Computed values

compound; symmetry; system; theory; remark; result
freestanding (011)-oriented Hf0.5Zr0.5O2 thin film 8 cation layers thick, cut from the ferroelectric orthorhombic Pca2_1 phase; -; polar axis c, Hf and Zr in alternate planes, with 4 H2O taken up on each face and 1 × (H⁺ taken off on the positive face and H⁺ added on the negative face) per 37 Å² cell; r2SCAN+rVV10; not checked against measurements; "mean bond length of O bound to 3 cations (at the polarization's negative face) 2.10 Å; mean Bader charge of O bound to 3 cations (at the polarization's negative face) -1.31 e; mean bond length of OH bound to 1 cation (at the polarization's negative face) 2.09 Å; mean Bader charge of OH bound to 1 cation (at the polarization's negative face) -0.68 e; mean bond length of OH bound to 2 cations (at the polarization's negative face) 2.21 Å; mean Bader charge of OH bound to 2 cations (at the polarization's negative face) -0.71 e"
the reaction Ir(CH3CH(CH2)CH3)(CO)3* + H* → Ir(CO)3* + CH3CH(CH3)CH3* on Al/Ir-terminated IrAl(110); -; -; r2SCAN+rVV10//rev-vdW-DF2; the same calculation in rev-vdW-DF2 missed its lab check; activation barrier from the separately adsorbed reactants 1.23 eV
oxygen-substituted layered hexagonal Al0.75Sc0.25N, held flat, with O on 6.25% of anion sites and charge-compensating vacancies on 2.08% of cation sites; -; stress-free, one quasi-random Al35Sc12N45O3 cell; r2SCAN+rVV10; -; "effective coordination number of O 3.4; mean bond length of O 1.950 Å"
monoclinic HfO2; No. 14; Sc-for-Hf substitution (ScHf), charge 0, spin 1/2, about C1 symmetry, nucleus: Sc with 7 O at 2.05 to 2.33 Å, part of the defect, 2.19 Å from the atom with the most spin; PBEsol on HSE06 geometries; "not checked against measurements; a lower, rearranged state exists"; quadrupole coupling eQVzz/h of ⁴⁵Sc -9.80 MHz
reaction 3 IrSi(s) + SiH3Cl(g) → 3/4 Ir4Si5(s) + 1/4 SiCl4(g) + 3/2 H2(g); -; -; r2SCAN+rVV10//rev-vdW-DF2; not checked against measurements; "electronic reaction energy -0.61 eV; reaction free energy with each gas at 1 bar (200 °C) -0.86 eV; reaction free energy with each gas at 1 bar (300 °C) -0.91 eV; reaction free energy with each gas at 1 bar (400 °C) -0.95 eV"
dissociation of adsorbed BH into adsorbed B and H on Ru(10-11); -; -; harmonic transition-state theory on rev-vdW-DF2; this method missed its lab check on barriers; "log10 of the forward rate constant in s⁻¹ (200 °C) 12.3; log10 of the forward rate constant in s⁻¹ (300 °C) 12.4; log10 of the forward rate constant in s⁻¹ (400 °C) 12.4; log10 of the backward rate constant in s⁻¹ (300 °C, per site at unit coverages) 8.5"
Ta(O)H⁻ + O dissociation channel of electron attachment to an isolated TaO2H molecule; -; -; B2GP-PLYP-D3(BJ)//ωB97X-D3(BJ); "not checked against measurements; spin-contaminated"; thermochemical threshold energy at 0 K 6.18 eV
gaseous RhH2Cl⁻; -; doublet, anion of: chlorodihydridorhodium; ωB97X-D3(BJ); -; "Rh-H distance (center to ligand) 1.550 Å; Rh-Cl distance 2.419 Å; Cl-Rh-H angle 146 degrees; H-Rh-H angle 68 degrees"
Ge(111) with a monolayer of H (one on each outermost Ge atom); -; etch step (*Ge)3GeH + NH3(g) → (*Ge)2GeH(NH2) + *GeH (NH3 breaking the Ge-Ge back bond), 1.25 nm² cell; r2SCAN+rVV10; -; "change in the cell's outward dipole (at the transition state, from the surface before the step) 0.24 e Å; Hirshfeld charge of the reacting N atom (at the transition state) -0.22 e; Hirshfeld charge of the reacting H atom (at the transition state) -0.02 e; change in the cell's outward dipole (with the products adsorbed, from the surface before the step) 0.05 e Å"
Ti(OiPr)4 adsorbed on a free sheet of graphene; -; coverage 0.68 per nm², intact; rev-vdW-DF2//r2SCAN+rVV10; not checked against measurements; adsorption energy (negative if bound) -0.87 eV
[GeF2(OH)4]²⁻ dianion in the aqueous phase; -; octahedral, singlet; B3LYP-D4/C-PCM with no outer waters; -; highest harmonic wavenumber 3812 cm-1
the gas-phase dissociative electron attachment e⁻ + TiF2(NH3) → TiF(NH3)⁻ + F; -; -; ωB97M-V//ωB97X-D3(BJ); not checked against measurements; thermochemical threshold energy at 0 K 6.18 eV
gaseous SnCl3(acac); -; name: (acetylacetonato)trichlorotin; ωB97M-V without VV10//ωB97X-D3(BJ); not checked against measurements; mean static electronic polarizability 22.0 Å³
amorphous SiO2 with one OH group to six Si (modelled as Si36O75H6); -; reaction Si-OH + H2 → Si-H + H2O of one molecule with one Si-OH bond, at one 1.62 Å bond picked for a low transition state, with the attacked Si bonded to 4 O, and the leaving O to 1 H and 1 Si at an angle of 114° to the bond; PBE0-D3(BJ) on r2SCAN+rVV10 geometries; "the same calculation in r2SCAN+rVV10 missed its lab check on reaction energies; the glass is a bond-switching model"; reaction energy (from the free gas and the empty glass, with the by-product removed to the gas, negative if favourable) 1.04 eV
gas-phase dissociation Hf(EtCp) → Hf + EtCp; -; -; PBE0-D3(BJ)//ωB97X-D3(BJ); "not checked against measurements; an atom's spin-orbit lowering may be too small"; bond dissociation energy at 0 K 4.22 eV
amorphous InGaZnO4 (cooled at 3 K/ps); -; "Ga atom (bonded to 4 O; 3.78 Å from the defect) at interstitial H (charge -1; as H on metal; nearest metals In at 1.8 Å, Ga at 2.1 Å, Ga at 2.6 Å, Ga at 2.8 Å and Ga at 2.8 Å)"; r2SCAN; "such values missed their lab check; a learned potential made the glass; usually not the lowest form at this charge; includes a lasting rearrangement of the glass"; "quadrupole coupling C_Q of ⁷¹Ga 16.3 MHz; field-gradient asymmetry η 0.42"